First-principles data

Task: estimate the r²SCAN+rVV10 with HSE06 band edges result for the SiO2(100) (I-42d)/tetragonal LaOF(100) heterointerface.
Answer: valence offset (film less substrate) -0.750 eV and conduction offset (film less substrate) 0.684 eV

Task: estimate the r²SCAN+rVV10 with HSE06 band edges result for F-43m GaSb(111)A on R3m MoS2(0001).
Answer: valence offset (film less substrate) 1.03 eV and conduction offset (film less substrate) 0.237 eV

Q: What does r²SCAN+rVV10 with HSE06 band edges give for the monoclinic Ca3WO6(001)/tetragonal HfO2(001) heterointerface?
A: The valence offset (film less substrate) is 0.482 eV and the conduction offset (film less substrate) is -1.20 eV.

Q: What does r²SCAN+rVV10 with HSE06 band edges give for R-3m RbYS2(0001) on P63/mmc MoTe2(0001)?
A: The valence offset (film less substrate) is 0.677 eV and the conduction offset (film less substrate) is 2.69 eV.

Q: What does r²SCAN+rVV10 with HSE06 band edges give for the tetragonal Ca4Sb2O(001)/tetragonal MgGeP2(110) heterointerface?
A: The valence offset (film less substrate) is 0.795 eV and the conduction offset (film less substrate) is 0.0741 eV.

Task: estimate the r²SCAN+rVV10 with HSE06 band edges result for the rhombohedral Ca2AsI(10-14)/orthorhombic Ba3P4(100) heterointerface.
Answer: valence offset (film less substrate) -0.562 eV and conduction offset (film less substrate) 0.472 eV

Task: estimate the r²SCAN+rVV10 with HSE06 band edges result for the tetragonal Ba2ZrO4(001)/orthorhombic Sr3P4(010) heterointerface, coincidence cell 2.
Answer: valence offset (film less substrate) -1.86 eV and conduction offset (film less substrate) 1.25 eV

Q: What does r²SCAN+rVV10 with HSE06 band edges give for the cubic CdSe(110)/cubic ZrO2(110) heterointerface?
A: The valence offset (film less substrate) is 2.18 eV and the conduction offset (film less substrate) is -1.42 eV.

Task: estimate the r²SCAN+rVV10 with HSE06 band edges result for the cubic CoCr2O4(111)/hexagonal MoTe2(0001) heterointerface.
Answer: valence offset (film less substrate) -1.16 eV and conduction offset (film less substrate) 1.48 eV

Q: What does r²SCAN+rVV10 with HSE06 band edges give for the hexagonal GaN(10-10)/hexagonal MoTe2(0001) heterointerface?
A: The valence offset (film less substrate) is -1.23 eV and the conduction offset (film less substrate) is 0.766 eV.

Q: What does r²SCAN+rVV10 with HSE06 band edges give for the monoclinic Al2O3(100)/cubic CdS(100) heterointerface?
A: The valence offset (film less substrate) is -1.86 eV and the conduction offset (film less substrate) is 2.67 eV.

Q: What does r²SCAN+rVV10 with HSE06 band edges give for the orthorhombic In4Se3(010)/cubic InP(110) heterointerface?
A: The valence offset (film less substrate) is 0.513 eV and the conduction offset (film less substrate) is -0.245 eV.

Task: estimate the r²SCAN+rVV10 with HSE06 band edges result for F-43m TiPtGe(110) on Ia-3d Y3Al5O12(110).
Answer: valence offset (film less substrate) 3.81 eV and conduction offset (film less substrate) -0.937 eV

Q: What does r²SCAN+rVV10 with HSE06 band edges give for the cubic LaAlO3(100)/cubic GaP(100) heterointerface, coincidence cell 2?
A: The valence offset (film less substrate) is -2.72 eV and the conduction offset (film less substrate) is -0.0654 eV.

Task: estimate the r²SCAN+rVV10 with HSE06 band edges result for the cubic SrTe(100)/orthorhombic Ca3VN3(100) heterointerface.
Answer: valence offset (film less substrate) -0.590 eV and conduction offset (film less substrate) -0.299 eV

Q: What does r²SCAN+rVV10 with HSE06 band edges give for F-43m CdTe(100) on I-42d ZnGeP2(110), fit 2?
A: The valence offset (film less substrate) is -0.283 eV and the conduction offset (film less substrate) is -0.859 eV.

Task: estimate the r²SCAN+rVV10 with HSE06 band edges result for P-4m2 HgCdTe2(100) [zincblende (110)] on R-3m CuRhO2(10-14).
Answer: valence offset (film less substrate) 0.572 eV and conduction offset (film less substrate) -1.29 eV

Q: What does r²SCAN+rVV10 with HSE06 band edges give for Fddd RuGa2(111) on P31c Si3N4(10-10)?
A: The valence offset (film less substrate) is 2.28 eV and the conduction offset (film less substrate) is -3.27 eV.

Q: What does r²SCAN+rVV10 with HSE06 band edges give for P3121 GeO2(10-11) on Ia-3 Lu2O3(100)?
A: The valence offset (film less substrate) is -1.28 eV and the conduction offset (film less substrate) is -1.56 eV.

Task: estimate the r²SCAN+rVV10 with HSE06 band edges result for the tetragonal BaS3(100)/hexagonal WSe2(0001) heterointerface.
Answer: valence offset (film less substrate) -0.735 eV and conduction offset (film less substrate) 0.301 eV

Q: What does r²SCAN+rVV10 with HSE06 band edges give for the cubic CeO2(111)/GaSe(0001) (P6_3/mmc) heterointerface?
A: The valence offset (film less substrate) is -1.52 eV and the conduction offset (film less substrate) is 0.159 eV.

Q: What does r²SCAN+rVV10 with HSE06 band edges give for the InSe(0001) (P6_3/mmc)/orthorhombic GeS(001) heterointerface?
A: The valence offset (film less substrate) is -0.631 eV and the conduction offset (film less substrate) is -1.20 eV.

Task: estimate the r²SCAN+rVV10 with HSE06 band edges result for the cubic CdS(110)/tetragonal ScVO4(101) heterointerface.
Answer: valence offset (film less substrate) 1.80 eV and conduction offset (film less substrate) -0.226 eV

Task: estimate the r²SCAN+rVV10 with HSE06 band edges result for the rhombohedral CuCrO2(1-102)/tetragonal InGaP2(100) [zincblende (110)] heterointerface, coincidence cell 2.
Answer: valence offset (film less substrate) -0.550 eV and conduction offset (film less substrate) 0.929 eV

Task: estimate the r²SCAN+rVV10 with HSE06 band edges result for the orthorhombic MgB4(101)/cubic Ge(100) heterointerface.
Answer: valence offset (film less substrate) 0.197 eV and conduction offset (film less substrate) 0.200 eV

Q: What does r²SCAN+rVV10 with HSE06 band edges give for the tetragonal InGaP2(100) [zincblende (110)]/tetragonal Na2HgO2(110) heterointerface?
A: The valence offset (film less substrate) is 2.56 eV and the conduction offset (film less substrate) is 1.55 eV.

Task: estimate the r²SCAN+rVV10 with HSE06 band edges result for the cubic ZnSe2(100)/cubic KHgF3(100) heterointerface.
Answer: valence offset (film less substrate) 1.77 eV and conduction offset (film less substrate) 1.26 eV

Q: What does r²SCAN+rVV10 with HSE06 band edges give for P63/mmc Na3Sb(10-11) on I-42d CuInSe2(101)?
A: The valence offset (film less substrate) is 0.162 eV and the conduction offset (film less substrate) is 0.309 eV.

Task: estimate the r²SCAN+rVV10 with HSE06 band edges result for the cubic LaN(100)/orthorhombic CaTiO3(010) heterointerface.
Answer: valence offset (film less substrate) 1.78 eV and conduction offset (film less substrate) -1.51 eV

Task: estimate the r²SCAN+rVV10 with HSE06 band edges result for Fm-3m SrS(100) on Pca21 PtGeSe(010).
Answer: valence offset (film less substrate) -0.201 eV and conduction offset (film less substrate) 2.32 eV

Q: What does r²SCAN+rVV10 with HSE06 band edges give for Pm-3m KMnF3(100) on F-43m GaSb(100)?
A: The valence offset (film less substrate) is -2.69 eV and the conduction offset (film less substrate) is 1.77 eV.

Task: estimate the r²SCAN+rVV10 with HSE06 band edges result for the orthorhombic SrZrO3(001)/cubic BAs(110) heterointerface.
Answer: valence offset (film less substrate) -4.21 eV and conduction offset (film less substrate) -0.664 eV